Within vdW-DF2, the (100) surface of RuIn3 in Pnma (10.9 Å film) is found to have a work function of 4.19 eV.